[PBE0-D3(BJ)//ωB97X-D3(BJ)] gas-phase dissociative ionization e⁻ + Cu(acac)(py) → Cu(acac)⁺ + pyridine + 2 e⁻, acac: acetylacetonato, py: pyridine (remark: not checked against measurements; the double hybrid and the other functionals disagree): thermodynamic threshold energy at 0 K = 8.84 eV
[r2SCAN-D4//ωB97X-D3(BJ)] gas-phase dissociative ionization e⁻ + La(NMe2)2(OH) → La(NMe2)(OH)⁺ + NMe2 + 2 e⁻ (remark: not checked against measurements): thermodynamic threshold energy at 0 K = 7.79 eV
[CCSD(T)//ωB97X-D3(BJ)] gas-phase dissociative ionization e⁻ + SiCl(OMe)3 → Si(OMe)3 + Cl⁺ + 2 e⁻ (remark: not checked against measurements): thermodynamic threshold energy at 0 K = 18.08 eV
[r2SCAN-D4//ωB97X-D3(BJ)] the gas-phase ion-pair formation e⁻ + Ti(NMe2)(OH) → Ti(OH)⁻ + NMe2⁺ (rearranged) + e⁻ (remark: not checked against measurements): thermodynamic threshold energy at 0 K = 8.94 eV
[B2GP-PLYP-D3(BJ)//ωB97X-D3(BJ)] gas-phase ion-pair formation e⁻ + Sb(tBu)Cl2 → Sb(tBu)Cl⁺ + Cl⁻ + e⁻ (remark: not checked against measurements): thermodynamic threshold energy at 0 K = 7.57 eV
[CCSD(T)//ωB97X-D3(BJ)] gas-phase dissociative ionization e⁻ + Mg(NH2)(NEt2) → Mg(NH2) + NEt2⁺ (rearranged) + 2 e⁻ (remark: not checked against measurements): thermodynamic threshold energy at 0 K = 8.26 eV
[CCSD(T)//ωB97X-D3(BJ)] gas-phase ion-pair formation e⁻ + Ti(NH2)2(NMe2) → Ti(NH2)2⁻ + NMe2⁺ (rearranged) + e⁻ (remark: not checked against measurements; spin-contaminated): thermodynamic threshold energy at 0 K = 9.06 eV
[CCSD(T)//ωB97X-D3(BJ)] SiH3⁻ formation from Ta(SiH3)Cl4 by gas-phase DEA with loss of neutral TaCl4 (remark: not checked against measurements): thermodynamic threshold energy at 0 K = 0.54 eV
[B2GP-PLYP-D3(BJ)//ωB97X-D3(BJ)] the gas-phase dissociative ionization e⁻ + SbCl2(NEt2) → SbCl2 + NEt2⁺ (rearranged) + 2 e⁻ (remark: not checked against measurements): thermodynamic threshold energy at 0 K = 7.51 eV
[ωB97M-V//ωB97X-D3(BJ)] gas-phase dissociative ionization e⁻ + Co(acac)(C2H4) → Co(C2H4) + acac⁺ (rearranged) + 2 e⁻, acac: acetylacetonato (remark: not checked against measurements; a ground state's spin is unsure; spin-contaminated): thermodynamic threshold energy at 0 K = 12.96 eV
[CCSD(T)//ωB97X-D3(BJ)] gas-phase dissociative electron attachment e⁻ + BMe2(OtBu) → BMe2⁻ + OtBu (remark: not checked against measurements): thermodynamic threshold energy at 0 K = 5.69 eV
[CCSD(T)//ωB97X-D3(BJ)] gas-phase dissociative ionization e⁻ + InMe(Me-amd) → InMe + Me-amd⁺ (rearranged) + 2 e⁻, Me-amd: N,N'-dimethylacetamidinato (remark: not checked against measurements): thermodynamic threshold energy at 0 K = 10.22 eV